Na3O14V5 in No. 157 by DFT-HSE06 -> calculated smallest valence-to-conduction band separation at the same k-point 3.70 eV
AlHHgO5Si in No. 62, (2 1 0) surface plane by DFT-r2SCAN -> ionisation energy 6.89 eV
FeGaV2O8 in C2/m by r²SCAN+U -> ΔH_f -2.16 eV atom⁻¹
O9Ta2V4 in No. 165, (0001) surface plane by DFT-r2SCAN -> surface energy σ 1.49 J/m^2
AsF6K in No. 148 by DFT-r2SCAN -> ρ_calc 3.40 g/cm^3, signed distance to the hull of all other phases (positive above) -242 meV/atom
CaHf2O7Si in No. 63 by DFT-r2SCAN -> magnetization M 0.00 μB/atom
HgF2·H2O in No. 2 by DFT-HSE06 -> calculated smallest valence-to-conduction band separation at the same k-point 3.64 eV, calculated E_g^SOC 3.54 eV
zircon-type BO4Ta, start: r²SCAN by G0W0@r²SCAN -> minimum direct G0W0 band gap (r2SCAN starting point) 5.66 eV, offset of the smallest direct gap above the band gap in G0W0 starting from r2SCAN 0.04 eV
NiCu4Zn in C2, (001) surface by RPBE (remark: on (001), nearest to Ni) -> activation barrier E_a for dissociating gaseous H2 on the surface, calculated with the RPBE functional 0.13 eV, dissociation barrier of adsorbed H2 (RPBE) 0.21 eV, RPBE transition-state energy for H2 dissociation 0.07 eV, dissociative chemisorption energy of H2 with fragments on neighbouring sites at the RPBE level -0.24 eV
Be4S5Zn in No. 4 by r²SCAN, averaged at 300 K, over all directions -> ⟨m_h*⟩ 1.04 m_0
YHfN2 in R-3m, (10-14) surface by DFT-r2SCAN (remark: on (10−14), with the saddle 0.19 eV below the gas) -> r²SCAN barrier height E_b for dissociative chemisorption of gaseous NH3 0.00 eV
Nb3O9Sm in No. 33, ion: O, by: vacancy, directions: 1 by r²SCAN (on a learned potential's structures, which DFT didn't relax again where its forces were small, with any size correction from that potential's own relaxations) -> O vacancy migration barrier along the lowest-energy path 0.45 eV